rev-vdW-DF2 predicts that the sublimation Li2(hmds)2(C4H10O)2(s) → Li2(hmds)2(C4H10O)2(g) (C4H10O has SMILES CCOCC) (crystalline molecular solid, P-4n2 symmetry, primitive-cell Z = 2) (remark: this method missed its lab check on differences between like compounds; this functional's sublimation energies depend on the pseudopotentials) has a vibrationless sublimation energy Δ_subE at 0 K of 153.3 kJ mol⁻¹, a sublimation enthalpy at 298 K, estimated as the static lattice energy magnitude minus 2RT of 148.3 kJ mol⁻¹, a cohesive energy of the crystal relative to unrelaxed molecules of 159.0 kJ mol⁻¹ and a single-molecule energy change on optimisation in vacuo from the solid-state geometry of -5.7 kJ mol⁻¹.
DD-RSH-CAM gives the Co(i) defect in zirconium(IV) oxide (P42/nmc) (remark: a lower state may be missing; less sure for a partly filled d or f shell; a charge may not be stable; this method missed its lab check) a (+5/+6) thermodynamic transition level above the valence band edge of 1.37 eV and a (+5/+6) thermodynamic transition level below the conduction band edge of 5.30 eV.
RPBE-D3//r2SCAN+rVV10 gives RuCp2 adsorbed on amorphous SiO2 with 4.1 Si-CH3 per nm² (adsorbed without dissociation, 0.69/nm²) (remark: not checked against measurements; one small patch, and a learned potential made the glass) an adsorption energy, negative when adsorption is favourable of -0.53 eV.
ωB97M(2) with measured sublimation enthalpies and rev-vdW-DF2's formation energy of the solid predicts that the reaction 6 Al(CH3)3(g) + 1/2 [ScCl3]2(g) → Al3Sc(s) + 3 AlCl(g) + 18 CH3(g) (remark: the same calculation in ωB97M-V missed its lab check) has a Δ_rH(298 K) of 36.11 eV.
r2SCAN+rVV10 gives bis(tert-butylimido)bis(dimethylamido)molybdenum adsorbed on a full inhibitor layer of ethanol (bound by EtOH → C2H5O* + ½ H2; 6.7 per nm²), less one molecule per cell, on bare W(110) (1.48 nm² cell) (remark: the reference layer relaxed to a lower form) a min. d(H···H) between adsorbate and inhibitor of 2.28 Å, a vertical distance of the precursor's Mo above the undisturbed layer's highest heavy atom of 3.7 Å and a net molecular charge in the adsorbed state (Bader partitioning) of 0.01 e.
LAK on r2SCAN geometries predicts that an O atom (bonded to 2 In, 1 Ga and 1 Zn; 3.06 Å from the defect) at interstitial H (charge -1; as a hydroxyl; nearest metals Ga at 2.4 Å, Ga at 2.6 Å, Zn at 2.9 Å, In at 2.9 Å and Zn at 3.0 Å) in amorphous InGaZnO4 (remark: such values missed their lab check; a learned potential made the glass; it may ionize in a larger cell; metals trap two of the electrons, and in HSE06 such forms are almost never as stable as charge +1; includes a lasting rearrangement of the glass) has a ¹⁷O quadrupolar coupling constant C_Q of 4.83 MHz.
transition-state theory with Eckart tunneling on PBE0-D3(BJ)//ωB97X-D3(BJ) gives the gas-phase protolysis Ir(acac)(CO)2 + CH3OH → Ir(CH3O)(CO)2 + Hacac (Hacac: acetylacetone (enol), acac: acetylacetonate) (remark: the same calculation in ωB97M-V missed its lab check on rates; in ωB97M-V at 300 °C it's limited by the products' separation, so only an upper bound) a log₁₀[k_∞(100 °C)/(cm³ molec⁻¹ s⁻¹)] of -26.6, a log₁₀[k_∞(200 °C)/(cm³ molec⁻¹ s⁻¹)] of -22.6, a log₁₀[k_∞(300 °C)/(cm³ molec⁻¹ s⁻¹)] of -20.5 and a log₁₀[k_∞(400 °C)/(cm³ molec⁻¹ s⁻¹)] of -19.4.
RPBE predicts that the Ga(Ni) defect in MnP-type nickel monosilicide (Pnma) (remark: not checked against measurements) has a defect relaxation volume of 8.2 Å³, a slope of the defect formation energy versus biaxial strain in the (001) plane (tensile positive) of -143 meV/% and a slope of defect formation energy vs. axial tensile strain, uniaxial stress in the [100] direction of 2 meV/%.
B2GP-PLYP-D3(BJ)//ωB97X-D3(BJ) predicts that the gas-phase dissociative electron attachment e⁻ + RuMe → Ru + CH3⁻ (remark: not checked against measurements; an atom's spin-orbit lowering may be too small) has a thermochemical reaction threshold ΔE(0 K) of 2.27 eV.
LDA on r2SCAN+rVV10 geometries gives a substrate-free HfO2 film 3 cation layers thick, cut parallel to the (111) plane of the monoclinic P21/c crystal (after adsorption of 4 H2O per 49 Å² on each of the two surfaces) (remark: not checked against measurements) a ΔE vs. bulk m-phase (P21/c) and free H2O at 0 K of -271.0 meV per cation.
LAK ΔSCF on r2SCAN geometries gives a Zn atom (neighbours O at 1.84, 1.91, 2.02 and 2.18 Å; nearest metal In at 2.98 Å; 3.22 Å from the defect) at interstitial H (charge +1; as a hydroxyl; nearest metals In at 2.7 Å, Ga at 2.7 Å, In at 2.8 Å, In at 2.8 Å and Ga at 3.2 Å) in amorphous 4:2:3 indium-gallium-zinc oxide (remark: not checked against measurements; a learned potential made the glass; without the cell's charged background, about 0.2 eV higher per unit of positive charge) a Zn 2p XPS binding energy shift vs. the mean over Zn atoms in the defect-free film of 0.44 eV.
r2SCAN meta-GGA predicts that tetragonal (P42/nmc) Hf0.5Zr0.5O2 with Y on 6.25% of the cation sites and compensating vacancies on 1.56% of the O sites (clamped to the polar phase's (001) plane at -1% biaxial strain, in its own lowest orientation, one quasi-random Hf15Zr15Y2O63 cell) (remark: the same calculation in r2SCAN+rVV10 missed its lab check) has a total energy relative to the ferroelectric orthorhombic (Pca2_1) film of 25.7 meV per formula unit.